Relaxed structures from a DFT study of an ordered monolayer of the carboxylic acid C12H25NO2 (R-COOH → RCOO* + ½ H2, R = 11-aminoundecyl) on bare RuAl(110)

They can include metastable forms, forms that only their symmetry keeps from distorting, and reference structures, such as a clean host or a free molecule. Many lattices were held, and may come from another functional. Learned potentials proposed many of the starting structures, and made any amorphous part.

A slab (12 Al, 24 C, 48 H, 2 N, 4 O and 12 Ru atoms), relaxed in rev-vdW-DF2 with the first 12 atoms held:
102
Lattice="8.9303 0 0 0 4.2098 0 0 0 42" pbc="T T F"
Al 1.488 0 1
Al 4.465 0 1
Al 7.442 0 1
Ru 0 2.105 1
Ru 2.977 2.105 1
Ru 5.954 2.105 1
Ru 0 0 3.105
Ru 2.977 0 3.105
Ru 5.954 0 3.105
Al 1.488 2.105 3.105
Al 4.465 2.105 3.105
Al 7.442 2.105 3.105
Al 1.48 0.003 5.188
Al 4.465 0.003 5.218
Al 7.455 0.003 5.2
Ru 0.008 2.108 5.19
Ru 5.919 2.109 5.243
Ru 3.006 2.103 5.252
Al 7.466 2.111 7.211
Ru 6.031 0.008 7.323
Al 1.465 2.098 7.26
Ru 2.946 4.209 7.307
Ru 8.904 0.002 7.393
Al 4.476 2.1 7.552
O 6.323 0.077 9.419
O 4.307 2.182 9.425
O 2.848 3.904 9.41
O 8.599 0.08 9.484
C 7.444 0.115 10.031
C 3.466 2.96 9.998
H 2.192 2.012 11.353
C 3.089 2.662 11.428
C 7.371 0.238 11.537
H 4.465 1.031 11.719
H 7.221 1.311 11.768
H 8.855 2.912 11.898
H 2.753 3.594 11.909
H 6.439 3.952 11.853
H 0.514 0.338 12.179
C 4.167 1.955 12.243
H 5.075 2.585 12.276
C 8.564 3.894 12.316
H 2.82 0.993 13.638
C 3.71 1.653 13.669
C 8.215 3.745 13.797
H 7.312 3.107 13.882
H 5.124 0.062 14.074
H 7.919 0.519 14.211
H 0.739 2.196 14.209
H 3.368 2.589 14.152
C 4.787 1.007 14.539
H 5.678 1.665 14.568
C 0.385 3.14 14.666
H 1.263 3.816 14.687
H 3.428 0.068 15.934
C 4.314 0.735 15.966
H 7.956 2.2 16.054
C 8.839 2.868 16.094
H 3.961 1.68 16.421
H 5.745 3.379 16.41
H 1.338 1.306 16.548
H 8.478 3.812 16.546
C 5.378 0.109 16.867
H 6.256 0.782 16.92
C 0.965 2.243 17.005
H 1.841 2.918 17.07
H 3.994 3.36 18.225
H 8.498 1.275 18.341
C 4.871 4.037 18.281
C 0.443 1.951 18.412
H 4.496 0.767 18.729
H 6.304 2.484 18.754
H 1.871 0.393 18.887
H 0.063 2.887 18.864
C 5.921 3.42 19.204
C 1.486 1.327 19.339
H 6.793 4.101 19.272
H 2.357 2.007 19.417
H 4.535 2.438 20.542
C 5.396 3.132 20.611
H 0.09 0.338 20.662
C 0.951 1.031 20.741
H 6.855 1.609 21.097
H 4.998 4.065 21.053
H 0.55 1.96 21.187
H 2.399 3.708 21.236
C 6.455 2.542 21.54
H 7.315 3.234 21.619
C 2.002 0.434 21.675
H 2.866 1.122 21.757
H 5.084 1.538 22.882
C 5.936 2.251 22.944
H 0.615 3.651 23.008
C 1.471 0.148 23.075
H 5.531 3.18 23.387
H 7.39 0.88 23.467
H 1.072 1.081 23.513
H 2.881 2.957 23.64
N 7.03 1.777 23.808
N 2.555 3.879 23.948
H 6.686 1.603 24.756
H 2.212 3.754 24.903

A slab (12 Al, 24 C, 48 H, 2 N, 4 O and 12 Ru atoms), relaxed in rev-vdW-DF2 with the first 12 atoms held:
102
Lattice="-5.9535 4.2098 0 -2.9768 -4.2098 0 0 0 42" pbc="T T F"
Ru -2.977 -2.105 1
Al -7.442 0 1
Al -4.465 0 1
Al -1.488 0 1
Ru -5.954 2.105 1
Ru -2.977 2.105 1
Al -4.465 -2.105 3.105
Al -1.488 -2.105 3.105
Ru -5.954 0 3.105
Ru -2.977 0 3.105
Ru 0 0 3.105
Al -4.465 2.105 3.105
Al -4.527 0.052 5.129
Ru -5.926 -2.099 5.22
Al -7.414 0.009 5.211
Al -1.449 0.044 5.156
Ru -5.992 2.129 5.226
Ru -2.965 -2.057 5.363
Ru -3.056 -0.151 7.116
Al -4.444 2.123 7.24
Ru -5.95 4.174 7.293
Ru -5.868 0.012 7.358
Al -4.599 -2.274 7.568
Al -7.413 2.039 7.64
O -4.851 -2.181 9.443
O -5.942 4.004 9.414
O -1.624 -1.764 9.481
O -5.657 -0.068 9.501
C -0.851 -0.894 10.037
C -5.179 -1.095 10.064
C -1.073 -0.646 11.506
H -1.951 0.03 11.545
C -4.93 -1.104 11.552
H -2.517 -3.359 11.704
H -3.978 -1.644 11.695
H -4.22 0.93 11.692
H -5.705 -1.747 12.011
H -1.394 -1.592 11.971
H -5.882 0.719 12.25
C -8.844 -0.019 12.271
C -4.883 0.248 12.257
H -5.027 3.473 12.322
H -4.156 -3.101 13.615
C -3.326 -3.832 13.684
H -3.375 -0.412 13.655
C -4.375 0.065 13.689
H -1.767 -2.379 14.045
H -3.642 2.077 14.015
H -5.029 -0.659 14.212
H -0.776 -0.506 14.196
C -4.285 1.337 14.53
C -8.172 0.959 14.557
H -5.284 1.804 14.614
H -7.359 0.216 14.669
H -3.516 -2.067 15.822
H -2.726 0.594 15.833
C -2.715 -2.823 15.938
C -3.724 1.064 15.927
H -1.144 -1.397 16.345
H -5.947 -1.158 16.321
H -3.189 -3.69 16.439
H -4.364 0.314 16.432
C -1.617 -2.267 16.841
C -3.619 2.302 16.815
H -4.615 2.776 16.909
H -6.771 1.186 16.957
H -5.048 -2.682 18.118
H -2.906 -1.078 18.114
C -2.118 -1.847 18.223
C -3.07 1.997 18.209
H -5.29 -0.232 18.643
H -2.604 -2.714 18.713
H -0.533 -0.443 18.661
H -3.717 1.242 18.696
C -1.008 -1.324 19.133
C -5.957 -0.983 19.11
H -6.955 -0.506 19.171
H -6.167 2.118 19.211
H -4.443 -1.713 20.483
C -5.467 -1.294 20.525
C -1.486 -0.958 20.538
H -2.228 -0.138 20.481
H -2.02 -1.824 20.975
H -3.129 2.122 20.96
H -2.798 -3.889 21.074
H -4.834 0.71 21.056
C -5.507 -0.077 21.448
H -6.525 0.352 21.432
H -5.542 2.822 21.468
C -6.291 3.635 21.469
C -5.147 -0.393 22.898
C -0.77 -0.33 22.914
H -4.05 -0.557 22.979
H -1.291 0.651 22.98
H -5.632 -1.346 23.182
H -1.51 -1.102 23.196
H -7.78 0.189 23.627
H -5.302 1.592 23.612
N -5.663 0.644 23.802
N -5.581 3.749 23.826
H -5.418 0.43 24.771
H -5.868 3.927 24.792

A slab (12 Al, 24 C, 48 H, 2 N, 4 O and 12 Ru atoms), relaxed in rev-vdW-DF2 with the first 12 atoms held:
102
Lattice="-5.9535 4.2098 0 -2.9768 -4.2098 0 0 0 42" pbc="T T F"
Ru -2.977 -2.105 1
Al -7.442 0 1
Al -4.465 0 1
Al -1.488 0 1
Ru -5.954 2.105 1
Ru -2.977 2.105 1
Al -4.465 -2.105 3.105
Al -1.488 -2.105 3.105
Ru -5.954 0 3.105
Ru -2.977 0 3.105
Ru 0 0 3.105
Al -4.465 2.105 3.105
Al -4.474 -0.008 5.146
Al -1.48 0.019 5.144
Ru -2.935 -2.098 5.231
Al -7.44 -0.002 5.217
Ru -3.012 2.109 5.222
Ru -5.962 2.106 5.326
Al -4.473 -2.142 7.23
Ru -2.979 -0.046 7.185
Ru -5.843 0.049 7.3
Ru -6.013 4.122 7.293
Al -1.568 -2.196 7.649
Al -4.357 2.185 7.552
O -0.09 0.035 9.403
O -4.064 1.728 9.368
O -1.977 -2.197 9.523
O -5.633 0.102 9.454
C -2.654 -3.163 10.044
C -4.749 0.83 9.995
H -4.059 -2.461 11.425
H -3.478 -0.029 11.425
C -4.378 0.621 11.444
C -3.1 -3.02 11.478
H -1.013 -0.765 11.635
H -5.842 -0.91 11.829
H -4.043 1.589 11.85
H -2.39 -2.365 12.008
C -0.345 -0.121 12.231
C -5.462 0.005 12.318
H -5.338 3.547 12.311
H -6.318 0.702 12.375
H -1.914 0.601 13.54
C -0.914 0.131 13.629
H -4.122 -1.029 13.669
C -4.958 -0.305 13.727
H -1.666 -1.866 14.012
H -3.257 -3.336 14.153
H -4.531 0.613 14.176
H -3.513 2.457 14.196
C -1.017 -1.117 14.504
H -5.973 2.62 14.591
C -6.042 -0.85 14.654
H -6.862 -0.109 14.734
H -2.557 -0.347 15.818
C -1.559 -0.819 15.903
H -4.722 -1.949 15.971
C -5.532 -1.197 16.052
H -2.315 -2.8 16.326
H -0.909 -0.066 16.39
H -5.069 -0.3 16.507
H -4.116 1.596 16.518
C -1.653 -2.05 16.801
H -6.61 1.681 16.874
C -3.647 2.485 16.982
H -7.428 -0.968 17.071
H -3.16 -1.255 18.139
C -2.165 -1.736 18.205
H -2.338 1.355 18.284
C -3.14 2.114 18.377
H -2.938 -3.705 18.662
H -1.497 -0.989 18.676
H -5.645 -1.21 18.844
H -4.714 0.706 18.81
C -2.248 -2.964 19.11
H -7.209 0.754 19.147
C -4.237 1.58 19.296
H -5.035 2.341 19.398
C -2.697 -2.636 20.532
H -3.706 -2.182 20.514
H -2.902 0.455 20.573
C -3.741 1.17 20.684
H -2.023 -1.861 20.947
H -5.194 -0.392 21.034
H -0.446 -0.385 21.111
H -3.327 2.043 21.22
H -7.652 -0.13 21.422
C -8.64 0.364 21.465
C -4.832 0.524 21.537
H -5.703 1.207 21.6
C -2.995 -3.48 22.911
H -3.391 -0.358 22.871
C -4.369 0.156 22.944
H -4.032 -3.097 22.99
H -2.333 -2.647 23.22
H -4.186 1.088 23.516
H -6.174 2.961 23.471
N -5.315 -0.774 23.582
H -6.285 -0.431 23.578
N -5.68 3.798 23.8
H -5.068 -0.924 24.563
H -6.022 3.98 24.747

A slab (8 Al, 12 C, 24 H, 1 N, 2 O and 8 Ru atoms), relaxed in rev-vdW-DF2 with the first 8 atoms held:
55
Lattice="5.9535 0 0 0 4.2098 0 0 0 42" pbc="T T F"
Al 1.488 0 1
Al 4.465 0 1
Ru 0 2.105 1
Ru 2.977 2.105 1
Ru 0 0 3.105
Ru 2.977 0 3.105
Al 1.488 2.105 3.105
Al 4.465 2.105 3.105
Ru 0.023 2.101 5.239
Ru 2.953 2.103 5.226
Al 1.473 4.206 5.198
Al 4.474 4.205 5.169
Ru 2.996 4.192 7.221
Al 4.473 2.104 7.303
Ru 5.946 4.197 7.33
Al 1.507 2.1 7.548
O 1.686 1.747 9.42
O 0.117 0.12 9.45
C 0.962 0.868 10.031
H 2.903 3.613 11.131
C 1.185 0.677 11.507
H 3.324 1.06 11.592
C 2.627 0.23 11.812
H 0.467 4.132 11.861
H 0.97 1.628 12.03
H 4.585 2.858 12.922
C 2.77 3.982 13.264
H 2.102 3.116 13.437
H 4.851 0.277 13.563
C 4.197 3.598 13.651
H 2.408 0.569 13.944
H 0.206 1.954 14.726
H 3.67 2.124 15.146
C 4.31 3.024 15.064
H 0.423 3.572 15.404
C 5.741 2.667 15.465
H 3.897 3.753 15.79
H 1.755 1.006 16.514
H 5.225 1.151 16.921
C 5.851 2.062 16.864
H 1.962 2.623 17.195
C 1.333 1.714 17.256
H 5.428 2.765 17.608
H 3.298 0.018 18.287
H 0.823 0.201 18.718
C 1.458 1.106 18.654
H 3.538 1.649 18.941
C 2.899 0.749 19.017
H 1.048 1.821 19.395
C 3.046 0.163 20.416
H 5.07 0.517 20.513
H 2.388 3.491 20.522
N 4.433 3.934 20.644
H 2.695 0.915 21.157
H 4.557 3.614 21.608

A slab (8 Al, 12 C, 24 H, 1 N, 2 O and 8 Ru atoms), relaxed in rev-vdW-DF2 with the first 8 atoms held:
55
Lattice="-2.9768 4.2098 0 -2.9768 -4.2098 0 0 0 42" pbc="T T F"
Ru -2.977 -2.105 1
Al -4.465 0 1
Al -1.488 0 1
Ru -2.977 2.105 1
Al -1.488 -2.105 3.105
Ru -2.977 0 3.105
Ru 0 0 3.105
Al -1.488 2.105 3.105
Ru -2.975 -2.11 5.214
Al -4.451 0.003 5.225
Al -1.502 0.002 5.227
Ru -2.978 2.115 5.213
Al -1.49 -2.035 7.29
Al -1.492 2.023 7.277
Ru -5.889 0 7.36
Ru -3.05 -0.001 7.409
O -5.632 -0.068 9.447
O -3.36 -0.108 9.508
C -4.515 -0.208 10.051
H -3.595 2.832 11.353
C -4.568 -0.599 11.514
H -4.01 -1.552 11.592
H -3.979 0.134 12.098
H -0.541 0.217 12.087
C -3.009 3.445 12.061
H -2.092 -2.135 13.223
H -2.543 1.81 13.396
C -3.042 2.799 13.445
C -1.488 -1.592 13.977
H -1.969 -0.599 14.086
H -2.45 3.398 14.164
H -3.595 -3.022 15.062
H -4.06 0.875 15.189
C -4.532 1.871 15.308
C -2.98 -2.515 15.831
H -3.444 -1.519 15.977
H -3.923 2.402 16.064
H -2.128 0.257 16.887
H -5.578 -0.093 16.987
C -3.055 -3.303 17.139
C -1.504 0.743 17.662
H -1.953 1.744 17.819
H -2.435 -2.806 17.908
H -3.646 -0.69 18.698
H -1.161 -1.067 18.793
C -1.593 -0.06 18.961
C -3.026 -0.199 19.474
H -3.474 0.801 19.629
H -0.96 0.411 19.737
H -2.118 2.633 20.532
H -2.659 -1.985 20.639
C -3.133 -0.988 20.774
N -4.535 -1.057 21.214
H -2.556 -0.471 21.562
H -4.611 -1.566 22.098

A slab (8 Al, 12 C, 24 H, 1 N, 2 O and 8 Ru atoms), relaxed in rev-vdW-DF2 with the first 8 atoms held:
55
Lattice="-2.9768 4.2098 0 -2.9768 -4.2098 0 0 0 42" pbc="T T F"
Ru -2.977 -2.105 1
Al -4.465 0 1
Al -1.488 0 1
Ru -2.977 2.105 1
Al -1.488 -2.105 3.105
Ru -2.977 0 3.105
Ru 0 0 3.105
Al -1.488 2.105 3.105
Ru -2.949 -2.096 5.231
Al -4.48 -0.007 5.189
Al -1.482 0.016 5.187
Ru -3.004 2.111 5.243
Ru -2.99 -0.075 7.237
Ru -5.929 0.003 7.332
Al -1.479 2.059 7.287
Al -4.425 2.121 7.518
O -3.787 1.334 9.184
O -5.548 -0.061 9.463
C -4.438 0.412 9.845
H -3.951 -2.193 10.678
H -2.697 0.002 10.962
C -3.787 -0.081 11.111
C -4.178 -1.502 11.513
H -2.294 2.648 11.665
H -4.039 0.634 11.919
H -0.602 0.14 12.416
H -2.343 -1.869 12.592
C -3.434 -1.941 12.773
C -0.804 0.856 13.237
H -1.891 0.79 13.434
H -3.643 -1.227 13.594
H -3.156 2.512 14.164
H -4.903 0.503 14.298
C -3.015 -3.774 14.491
C -3.359 3.239 14.975
H -1.47 -1.038 15.171
H -3.216 -3.049 15.303
H -2.734 0.693 15.908
H -4.481 -1.316 16.033
C -2.592 2.827 16.23
C -2.937 1.422 16.717
H -4.023 1.356 16.92
H -2.792 3.557 17.038
H -2.297 -1.132 17.644
H -1.085 1.083 17.789
C -2.174 1.009 17.974
C -2.524 -0.401 18.442
H -3.613 -0.456 18.627
H -2.403 1.729 18.783
H -0.692 -0.712 19.546
C -1.781 -0.812 19.708
N -2.063 -2.217 20.043
H -3.072 -2.359 20.146
H -2.049 -0.101 20.522
H -4.612 1.737 20.936

A slab (20 Al, 24 C, 48 H, 2 N, 4 O and 20 Ru atoms), relaxed in rev-vdW-DF2 with the first 20 atoms held:
118
Lattice="2.9768 8.4196 0 -5.9535 4.2098 0 0 0 42" pbc="T T F"
Ru -2.977 2.105 1
Ru 0 2.105 1
Al -4.465 4.21 1
Al -1.488 4.21 1
Al 1.488 4.21 1
Ru -2.977 6.315 1
Ru 0 6.315 1
Al -1.488 8.42 1
Al 1.488 8.42 1
Ru -2.977 10.524 1
Ru 0 0 3.105
Al -1.488 2.105 3.105
Ru -2.977 4.21 3.105
Ru 0 4.21 3.105
Al -4.465 6.315 3.105
Al -1.488 6.315 3.105
Al 1.488 6.315 3.105
Ru -2.977 8.42 3.105
Ru 0 8.42 3.105
Al -1.488 10.524 3.105
Ru -2.972 2.114 5.183
Ru 0.002 2.114 5.218
Al -4.464 4.212 5.209
Al -1.492 4.207 5.244
Ru -2.982 6.304 5.208
Ru 0.021 6.293 5.219
Al -1.504 8.411 5.194
Al 1.487 8.419 5.178
Ru -2.997 10.521 5.23
Al -4.45 8.4 5.264
Al -1.48 6.336 7.239
Al -1.467 10.578 7.236
Ru -0.036 0.054 7.281
Al -1.517 2.113 7.284
Al -4.456 6.334 7.329
Ru 0.004 8.457 7.251
Ru -2.964 4.219 7.429
Ru -0.061 4.18 7.395
Al 1.47 6.269 7.392
Ru -2.918 8.392 7.414
O 1.89 6.65 9.188
O -2.628 4.404 9.507
O -0.354 4.516 9.497
O -2.831 8.996 9.481
C -3.277 10.108 9.895
C -1.495 4.637 10.06
H -5.129 4.135 10.394
H -0.966 7.146 10.684
H 2.151 8.367 11.039
C -2.808 10.664 11.216
C -2.784 12.196 11.23
H -1.81 10.241 11.42
C -1.533 5.194 11.466
H 0.33 6.294 11.529
C -0.748 6.515 11.567
H -2.588 5.349 11.736
H -4.703 6.287 11.735
H -3.477 10.281 12.012
H -0.082 9.09 12.149
H -1.108 4.45 12.164
H -0.366 1.995 12.444
C -5.23 4.342 12.542
C -5.274 5.869 12.59
H -4.192 3.994 12.703
C -1.094 7.299 12.833
H -2.14 7.654 12.758
H -4.281 8.406 13.137
C -0.166 8.491 13.078
H 0.854 8.12 13.289
H -2.842 12.358 13.39
H -2.519 2.732 13.588
H -1.06 6.628 13.714
H 0.086 4.059 13.906
C -4.731 6.432 13.902
C 1.142 3.744 13.999
H -3.677 6.114 14.028
H -1.634 9.788 13.996
C -0.626 9.39 14.226
C -2.655 2.135 14.512
H 2.17 6.267 14.549
H -1.654 1.74 14.77
H -5.284 5.99 14.754
H -2.039 4.794 15
H -0.743 8.786 15.147
H 0.567 6.127 15.278
C -4.24 8.504 15.304
H -4.136 3.458 15.373
C 1.622 5.815 15.4
H -3.183 8.193 15.403
C -3.141 3.051 15.637
C -2.184 4.207 15.928
H 2.635 8.35 15.898
H -1.189 3.8 16.193
H 1.174 3.833 16.155
H -1.53 6.855 16.338
H -3.296 2.446 16.554
H 1.014 8.222 16.606
C 2.171 6.394 16.704
C 2.07 7.918 16.744
H -3.665 5.545 16.779
H -2.73 10.289 16.834
C -2.665 5.146 17.037
C -1.7 6.306 17.282
H -0.714 5.906 17.589
H 1.612 5.96 17.558
H -1.439 1.873 17.843
N -0.465 1.581 17.969
H -2.796 4.569 17.975
H -3.144 7.738 17.999
C 2.593 8.535 18.035
H -5.276 4.049 18.174
C -2.189 7.297 18.333
N -1.222 8.396 18.501
H -0.131 2.009 18.836
H -0.348 8.037 18.898
H 2.039 8.096 18.897
H -1.579 9.094 19.158
H -2.402 6.75 19.278

A slab (20 Al, 24 C, 48 H, 2 N, 4 O and 20 Ru atoms), relaxed in rev-vdW-DF2 with the first 20 atoms held:
118
Lattice="2.9768 8.4196 0 -5.9535 4.2098 0 0 0 42" pbc="T T F"
Ru -2.977 2.105 1
Ru 0 2.105 1
Al -4.465 4.21 1
Al -1.488 4.21 1
Al 1.488 4.21 1
Ru -2.977 6.315 1
Ru 0 6.315 1
Al -1.488 8.42 1
Al 1.488 8.42 1
Ru -2.977 10.524 1
Ru 0 0 3.105
Al -1.488 2.105 3.105
Ru -2.977 4.21 3.105
Ru 0 4.21 3.105
Al -4.465 6.315 3.105
Al -1.488 6.315 3.105
Al 1.488 6.315 3.105
Ru -2.977 8.42 3.105
Ru 0 8.42 3.105
Al -1.488 10.524 3.105
Ru -2.982 2.115 5.239
Ru -0.018 2.098 5.241
Al -4.456 4.232 5.235
Al -1.51 4.214 5.225
Ru -2.974 6.319 5.203
Ru -0.011 6.305 5.176
Al -4.463 8.419 5.205
Al -1.488 8.427 5.192
Al 1.491 8.42 5.189
Ru -2.953 10.539 5.225
Al 1.458 6.257 7.227
Ru -0.018 4.242 7.305
Al -4.458 6.324 7.293
Al -1.476 6.324 7.311
Ru -2.949 8.385 7.304
Ru 0.018 8.366 7.256
Al -1.496 2.089 7.359
Ru -2.963 4.288 7.393
Ru 2.952 8.401 7.354
Al -1.436 10.537 7.382
O -0.939 2.665 9.113
O -1.912 10.141 9.173
O -3.151 12.007 9.439
O -2.765 3.924 9.536
C -1.811 3.202 9.934
C -2.737 10.884 9.851
H -3.85 8.409 10.224
H 0.695 9.219 10.688
H -2.26 8.395 10.991
C -3.293 8.763 11.115
C -3.288 10.295 11.126
H 1.651 6.493 11.267
C -1.679 2.779 11.368
H -4.325 6.205 11.537
H -0.61 2.613 11.58
C 0.518 9.876 11.561
H -0.56 10.105 11.57
H -2.072 3.56 12.037
H -2.683 10.669 11.975
H -0.172 7.351 12.202
H -2.751 6.342 12.323
C -3.813 6.642 12.418
C -3.908 8.167 12.376
H 0.985 4.268 12.458
H 1.941 8.749 12.726
C 0.905 9.122 12.833
H -4.72 4.07 12.923
C -0.042 7.955 13.124
H -3.402 8.583 13.27
H -1.046 8.357 13.361
H -0.707 5.309 13.638
C -4.394 6.057 13.704
H 0.911 9.813 13.698
H 0.49 2.124 13.787
H -3.181 4.272 13.769
C -4.253 4.542 13.81
H 1.414 6.622 14.009
C 0.423 7.047 14.262
H -2.265 10.394 14.335
C -0.55 5.906 14.559
H -3.896 6.529 14.576
H -1.54 6.331 14.816
H -1.19 3.258 15.015
C -4.866 3.966 15.084
H -5.935 4.244 15.141
H -0.689 10.585 15.113
H 0.574 7.64 15.184
C -1.755 10.869 15.197
H 0.914 4.58 15.433
C -0.084 4.989 15.69
H -2.743 8.319 15.753
C -1.043 3.83 15.954
H -4.384 4.439 15.964
H -2.041 4.23 16.222
H -1.622 1.149 16.254
H -1.156 8.482 16.52
C -2.337 10.31 16.494
H 0.046 5.587 16.611
C -2.214 8.792 16.605
H -3.395 10.616 16.589
H 0.435 2.497 16.798
C -0.578 2.869 17.049
C -1.519 1.676 17.221
H -2.867 6.305 17.222
H -1.811 10.778 17.352
H -2.531 2.039 17.485
C -2.791 8.247 17.907
H -0.019 0.362 18.041
H -0.48 3.42 18.005
N -2.508 6.808 18.04
H -3.873 8.495 17.952
N 1.089 7.872 18.211
C 1.918 9.083 18.266
H 0.107 8.067 18.422
H -2.314 8.764 18.762
H -2.987 6.417 18.855
H 1.402 7.177 18.894
H -1.038 1.153 19.264

A slab (20 Al, 24 C, 48 H, 2 N, 4 O and 20 Ru atoms), relaxed in rev-vdW-DF2 with the first 20 atoms held:
118
Lattice="2.9768 8.4196 0 -5.9535 4.2098 0 0 0 42" pbc="T T F"
Ru -2.977 2.105 1
Ru 0 2.105 1
Al -4.465 4.21 1
Al -1.488 4.21 1
Al 1.488 4.21 1
Ru -2.977 6.315 1
Ru 0 6.315 1
Al -1.488 8.42 1
Al 1.488 8.42 1
Ru -2.977 10.524 1
Ru 0 0 3.105
Al -1.488 2.105 3.105
Ru -2.977 4.21 3.105
Ru 0 4.21 3.105
Al -4.465 6.315 3.105
Al -1.488 6.315 3.105
Al 1.488 6.315 3.105
Ru -2.977 8.42 3.105
Ru 0 8.42 3.105
Al -1.488 10.524 3.105
Ru -2.977 2.113 5.183
Ru 0.004 2.117 5.21
Al -4.465 4.21 5.198
Al -1.494 4.211 5.24
Ru -2.979 6.305 5.211
Ru 0.027 6.293 5.237
Al -1.5 8.409 5.186
Al 1.488 8.418 5.175
Ru -3.001 10.517 5.237
Al -4.452 8.403 5.259
Al -1.474 10.565 7.248
Ru -0.024 0.049 7.27
Al -1.517 2.099 7.269
Al -4.452 6.329 7.327
Al -1.48 6.322 7.267
Ru 0.004 8.441 7.251
Ru -2.971 4.217 7.417
Ru -0.059 4.18 7.382
Ru -2.922 8.389 7.399
Al 1.484 6.284 7.481
O 1.845 6.506 9.332
O -2.628 4.212 9.488
O -0.35 4.281 9.507
O -2.879 8.829 9.475
C -3.342 9.898 9.979
C -1.489 4.203 10.076
H -5.079 3.779 10.721
H -0.289 6.722 11.428
H 2.234 8.079 11.433
C -2.891 10.288 11.364
C -2.734 11.802 11.54
C -1.54 4.008 11.574
H -1.94 9.762 11.556
H -1.41 2.918 11.734
H -2.558 4.26 11.904
H 0.508 4.493 12.047
H -3.62 9.888 12.094
H -4.428 5.689 12.169
C -0.503 4.773 12.388
C -0.669 6.299 12.378
H -1.746 6.557 12.422
H 0.408 8.922 12.808
C -5.076 3.747 12.881
H -4.089 3.254 12.961
H 0.034 1.513 13.116
C -4.916 5.257 13.067
H -0.587 4.422 13.432
H 1.115 6.622 13.565
C 0.05 6.922 13.577
H -3.626 7.635 13.628
C -0.033 8.443 13.705
H -1.094 8.757 13.734
H -2.703 11.754 13.712
H -3.092 5.232 14.24
H -1.911 2.538 14.296
C -4.118 5.645 14.314
H -0.366 6.471 14.501
C -4.054 7.155 14.531
H 0.868 3.336 14.618
H 1.74 8.597 14.934
C 0.686 8.933 14.965
H -2.832 9.599 15.06
C -2.322 2.025 15.188
H -4.572 5.164 15.204
H -0.394 10.788 15.28
H -2.215 7.244 15.681
H -1.147 4.475 15.782
C -3.26 7.598 15.76
H 0.242 8.432 15.848
H 1.619 5.249 15.977
C -3.282 9.115 15.95
H -0.484 2.094 16.319
C -1.529 2.445 16.426
H -2.193 11.614 16.48
C -1.524 3.951 16.683
H -3.678 7.111 16.664
H -2.563 4.308 16.824
H -0.201 6.338 17.187
H -1.512 9.282 17.191
C -2.57 9.607 17.21
H -1.923 1.919 17.317
H 2.248 7.232 17.39
C -2.647 11.126 17.366
H 0.358 3.967 17.762
C -0.671 4.352 17.887
H -4.684 5.16 17.969
C -0.602 5.861 18.1
H -3.033 9.136 18.098
H -1.632 6.26 18.233
H -3.872 2.905 18.614
C -1.962 11.639 18.626
H -1.071 3.867 18.8
N -5.121 4.673 18.757
N 0.307 6.192 19.206
H 0.415 7.204 19.301
H -2.428 11.161 19.505
H -4.667 5.024 19.604
H -0.071 5.848 20.093
